Computed values

- BiFSe₂Sr (space group P4/nmm), freestanding sheet, 2 layers thick: HISS valence band maximum below the vacuum level 5.61 eV
- RbMnVBr6 (space group P312), (11-20) surface, 10.0 Å film: r2SCAN valence band maximum below the vacuum level 6.22 eV
- Cl₂Pd, freestanding sheet: HSE06 valence band maximum below the vacuum level 7.64 eV
- Ga₄O₈Si (space group C2/m), (001) surface, 22.6 Å thick film: PBEsol valence band maximum below the vacuum level 6.71 eV